Calculated properties

| Formula | Symmetry | System | Theory | Remark | Result |
|---|---|---|---|---|---|
| cubic Cd1 Mg3 Te4 | P-43m | substitutional antimony on the magnesium site (Sb_Mg), an ordered alloy, in the growth that favours it most, with chemical potentials relative to the elements of 0 eV for Sb and -1.83 eV for Mg | r2SCAN+rVV10 with HSE06 band edges | the defect may not keep this charge in a larger cell; an unsure finite-size correction; not checked against measurements | formation energy at the VBM for charge state +3 -0.02 eV |
| InAlP2 | P-4m2 | Ca on Al's site, in the growth that favours it most, with chemical potentials relative to the elements of -2.4 eV for Ca and -1.25 eV for Al | r2SCAN with HSE06 band edges | not converged with the cell's size; not checked against measurements | formation energy at the VBM for charge state 0 2.29 eV; formation energy at the VBM for charge state -1 2.59 eV; formation energy with the Fermi level at midgap 1.46 eV |
| orthorhombic silicon carbodiimide nitride (Si2CN4) | Aea2 | substitutional palladium on the silicon site (Pd_Si), with chemical potentials relative to the elements of 0 eV for Pd and -2.98 eV for Si | r2SCAN with HSE06 band edges | the host itself is unstable; the chemical potentials are unsure; not converged with the cell's size; not checked against measurements | formation energy at the VBM for charge state +1 4.45 eV; formation energy at the VBM for charge state 0 5.18 eV; formation energy at the VBM for charge state -1 7.03 eV; formation energy at the VBM for charge state -2 10.30 eV; formation energy with the Fermi level at midgap 4.15 eV |
| sphalerite (zinc monosulfide) | - | substitutional germanium on the sulfur site (Ge_S), in the growth that favours it most, with chemical potentials relative to the elements of 0 eV for Ge and -1.97 eV for S | r2SCAN with HSE06 band edges + a polaron self-interaction correction | not checked against measurements | formation energy at the VBM for charge state -1 4.53 eV |